Simulation summary

Formula  System  Method  Remark  Shortest O–In bond [Å]  Length of the longest oxygen–indium bond [Å]  d(O–N_ads) [Å]
bare bixbyite In2O3(111)  surface O atom (bonded to 2 In, and to N of the adsorbate; 0.1 Å below the adsorbate-free surface's top heavy atom) beside reacted NF3 (split into NO (with O from the slab, on O) and 3 × F (on In)), coverage 0.56 per nm²  r2SCAN+rVV10  other products may be lower  2.23  2.37  1.43